crystal  space group  case  functional  remark  result
NbMo₃O₁₁  Cm, No. 8  -  DFT (r2SCAN)  -  E_f -2.2 eV per atom
Cs₂Na₄Te₃  I4/mmm, No. 139  -  HSE06, on r2SCAN's cells  -  dE_g/dP (HSE06) 175.0 meV per GPa
TlMnRhSe3  R3m  -  DFT (r2SCAN)  -  energy lowering from the trial's own spin structure to the most stable one found, whether collinear or non-collinear 18.6 meV per magnetic atom; noncollinear stabilization energy with the crystal structure held fixed 15.1 meV per magnetic atom; angle between the closest noncollinear magnetic moments 120 degrees; energy lowering from the most stable collinear to a non-collinear spin structure 13.9 meV per magnetic atom; noncoplanar stabilization energy relative to the most stable coplanar or collinear spin configuration 0.0 meV per magnetic atom; stabilization energy of the lowest collinear or noncollinear state relative to the ferromagnet 143 meV per magnetic atom
Li₂Be₁₁H₂₄  Cc, No. 9  -  DFT (r2SCAN)  -  magnetic moment 0.0 Bohr magnetons per atom
VMnNi₂Sb₂  I-42d, No. 122  -  r2SCAN+rVV10  -  E_f -0.3 eV per atom
LaRh  Cmcm, No. 63  -  DFT (r2SCAN)  -  K0 80 GPa
Ca₂TiTcO₆  P2₁/c, No. 14  -  r2SCAN+U  -  magnetic moment 0.0 Bohr magnetons per atom
C4N4Te4  C2/m  -  HSE06+D3  -  magnetic moment 0.0 Bohr magnetons per atom
Cs3TaSe4  I-43m  no spin  DFT (r2SCAN)  -  E_f -1.4 eV per atom
UB₄ (uranium tetraboride)  P4/mbm, No. 127  -  DFT-PBEsol  -  ΔE(f → empty bands) in the Hubbard-I limit 0.1 eV
MnFeSe₂  P-3m1, No. 164  -  DFT (r2SCAN)  -  maximum atomic magnetic moment μ_max 4.27 μB
ScSbO₃  R-3, No. 148  -  hybrid DFT (HSE06)  -  theoretical direct band gap 4.86 eV
half-Heusler MnPdSb  F-43m, No. 216  transition: Curie  PBE linear response, mean field  -  MFA Curie temperature from linear-response Jij 937 K
Ba₂LaAuO₆  C2/m, No. 12  -  hybrid DFT (HSE06)  -  theoretical direct band gap 3.44 eV
trirutile-type LiV₂F₆  -  -  r2SCAN+rVV10  -  mean atomic volume 11 Å³/atom
LaCuO2Br  Cmcm  -  r2SCAN+rVV10  -  magnetic moment 0.0 Bohr magnetons per atom
Li₃FeN₂ (lithium nitridoferrate(III))  Pm, No. 6  -  DFT (r2SCAN)  -  mean atomic volume 9 Å³/atom
RbGd₂CuSe₄  Cmcm, No. 63  -  DFT-PBE  -  magnetic moment 0.0 Bohr magnetons per atom
RaHfBr₆  R-3, No. 148  -  hybrid DFT (HSE06)  -  theoretical direct band gap 4.52 eV
TlCl2  P4/nbm  -  r2SCAN+rVV10  -  rigidity modulus 6 GPa; Young's modulus 16 GPa
SmAg₄In  P6₃mc, No. 186  -  DFT (r2SCAN)  4f moments left out  magnetic moment 0.0 Bohr magnetons per atom
K₂GeTeO₆  R3, No. 146  -  r2SCAN+rVV10  -  theoretical electronic band gap 3.7 eV
Mn₂Fe₂NiZn  P4/nmm, No. 129  -  DFT (r2SCAN)  -  E_f -0.1 eV per atom
EuCuBi  P6₃/mmc, No. 194  -  r2SCAN+rVV10  -  E_f -0.6 eV per atom